DFT results

Calculations on a B substitutional on Si paired with H in an interstitial position in 4H-SiC with HSE06 (remark: at or just beyond a band edge in HSE06) yield an E(−1/−2) - E_VBM of 3.19 eV and an E_CBM - E(−1/−2) of -0.05 eV.

With r²SCAN+rVV10 with HSE06 band edges, we obtain for antisite Se on the Zn sublattice in MgZnSe2 (space group #31) (at the allowed chemical potentials that minimize its formation energy) a formation energy (EF = Eg/2) of 1.81 eV.

Calculations on a substitutional Al atom paired with H in an interstitial position in C (space group #227) with r2SCAN yield an E(0/−1) - E_VBM of 3.70 eV and an E(−1/−2) - E_VBM of 4.31 eV.

Calculations on a Hf substitutional on Al paired with a La substitutional on Al in alpha-Al2O3 (space group #167) with PBE0 (remark: some electrons of Hf_Al–La_Al(-2) may be the host's own; the host may rearrange around Hf_Al–La_Al(-2); some electrons of Hf_Al(-2) may be the host's own) yield a binding energy of the complex for Hf_Al[−2] + La_Al[0] -> (Hf_Al–La_Al)[−2] (positive = bound) of 0.77 eV.